Simulation summary

1. cubic Fr$_{2}$PdH$_{6}$ in Fm$\bar{3}$m, 3 GPa: r²SCAN (remark: without LO-TO splitting) top zone-centre optical mode 1995 1/cm
2. Ga2Al2NSb3 in R3m: PBEsol (remark: without LO-TO splitting) top zone-centre optical mode 691 1/cm
3. Pb2AlTaO6 in Fm-3m: SevenNet-0+D3(BJ) (machine-learned potential) (remark: without LO-TO splitting) top zone-centre optical mode 837 1/cm
4. KNa2VO4 in I-42m, at 5 GPa: r²SCAN (remark: without LO-TO splitting) top zone-centre optical mode 851 1/cm
5. tetragonal Zr$_{8}$Pt$_{2}$AgAu in I4/mmm: PBEsol (remark: without LO-TO splitting) top zone-centre optical mode 231 1/cm
6. NiAs-type PtSn, +0.75% equibiaxial strain in (0001): PET-OMat-S (machine-learned potential) (remark: without LO-TO splitting) top zone-centre optical mode 183 1/cm
7. rhombohedral InTe in R3m, -3% equibiaxial strain in (0001): r²SCAN+D3(BJ) (remark: without LO-TO splitting) top zone-centre optical mode 215 1/cm
8. BaPdO3 in C2/m: r²SCAN (remark: without LO-TO splitting) top zone-centre optical mode 597 1/cm
9. WMoS3Se in P3m1: rev-vdW-DF2 (remark: without LO-TO splitting) top zone-centre optical mode 454 1/cm
10. orthorhombic Hf$_{2}$Ti$_{2}$CN$_{2}$ in Imm2: PBEsol (remark: without LO-TO splitting) top zone-centre optical mode 636 1/cm
11. rhombohedral YSc$_{2}$AlN$_{4}$ in R$\bar{3}$m: r²SCAN (remark: without LO-TO splitting) top zone-centre optical mode 686 1/cm
12. monoclinic Mg$_{2}$CdSc$_{6}$In$_{3}$ in C2/m, +2.4% equibiaxial strain in (100): PBEsol (remark: without LO-TO splitting) top zone-centre optical mode 286 1/cm